C2H6 on clean Mo(110) (adsorbed as the whole molecule, 0.89 per square nanometre) was studied in r2SCAN+rVV10, where its shortest H(adsorbate)-Mo(surface) bond length equals 2.39 Å, its largest Δr(C–H) upon adsorption equals 0.017 Å and its largest change in d(C–C) from the free to the adsorbed molecule equals -0.007 Å.